First-principles data

Formula  Space group  Functional  Lowest Γ-point phonon frequency excluding acoustic modes (imaginary reported as negative) [cm-1]
Ca2PdCuN2  Pmmm  PET-OMat-S (machine-learned potential)  74.34